First-principles data

Within LDA, the (100) surface plane of AgHg2BSe4 (I-4, tetragonal) (14.4 Å thick layer) is found to have a CBM depth below vacuum of 5.29 eV.
A neutral V_Pb center in a sheet of PbZnTe2 (calculated in a cell of 36 atoms) was studied in r²SCAN, where its CBM depth below vacuum equals 5.68 eV.
Within HSE, the (0001) surface of corundum-type In2O3 (R-3c) (9.7 Å film) is found to have a CBM depth below vacuum of 4.21 eV. In the lab, In2O3 (Ia-3) shows an electron affinity of 4.45 eV.
Within LDA, a nanosheet of ZrSnS3Se (Cm, monoclinic) (1L) (remark: doubtful: the smearing may have much effect on the result) is found to have a CBM depth below vacuum of 6.41 eV.
The (010) surface of SrSnS2 (P21/m) (8.3 Å film) was studied in PBEsol+D3(BJ), where its CBM depth below vacuum equals 3.02 eV.
Within HISS, a (11-20) film of SrBiO3 (about 12 Å thick (on the ordered crystal's own axes), with S for the outermost O) is found to have a CBM depth below vacuum of 4.96 eV.
Within HSE, a (110) surface slab of La2Ti2O7 (roughly 12 angstroms thick, using the ordered phase's crystallographic axes) is found to have a CBM depth below vacuum of 1.58 eV.
Within LDA, the (001) surface plane of MgHf2O5 (Cmcm, orthorhombic) (10.4 Å thick layer) is found to have a CBM depth below vacuum of 2.17 eV.